Calculated properties

Task: estimate the PBEsol result for the (10-11) surface of ilmenite-type ZnTiO3 (R-3) (8.4 Å film).
Answer: EA 3.97 eV

Task: estimate the r2SCAN result for a freestanding sheet of AlSCl (P3m1, #156) (2L) (remark: doubtful).
Answer: EA 5.57 eV

Task: estimate the WC result for the (100) face of HgMgTe2 (Pmn21, #31) (6.9 Å thick film).
Answer: EA 3.51 eV

Task: estimate the r2SCAN result for substitutional P on the S site (3-fold site) in a sheet of V2Pd3S8 (3.12% P doping) (remark: doubtful).
Answer: EA 5.64 eV

Q: What does r2SCAN give for a thin (001)-oriented layer of BiAuTe (about 10 Å thick, orientation given in the ordered crystal's axes, with indium in place of the outermost bismuth)?
A: The EA is 4.65 eV.

Task: estimate the HSE06 result for the (11-20) face of BiIr2O6 (P-31m, #162) (5.3 Å thick film) (remark: not the ground state; doubtful).
Answer: EA 5.67 eV

Q: What does HSEsol give for the (010) face of SnCdTlKTe4 (I222, #23) (12.6 Å thick film)?
A: The EA is 4.05 eV.

Task: estimate the r2SCAN result for a thin (11-20)-oriented layer of Sr2AsI (about 9 Å thick, orientation given in the ordered crystal's axes, with phosphorus in place of the outermost arsenic).
Answer: EA 1.85 eV

Q: What does optB88-vdW give for the (11-20) face of BiSrCsBr6 (P312, #149) (15.3 Å thick film)?
A: The EA is 3.80 eV.

Q: What does r2SCAN+rVV10 give for the (10-10) face of GaScO3 (P63/mmc, #194) (5.7 Å thick film)?
A: The EA is 4.17 eV.

Task: estimate the HISS+SOC result for the (10-10) face of ThCs2I6 (P-3m1, #164) (14.5 Å thick film).
Answer: EA 2.14 eV

Q: What does r2SCAN give for the (0001) face of Pd2TeSe6 (P-31m, #162) (4.8 Å thick film)?
A: The EA is 4.96 eV.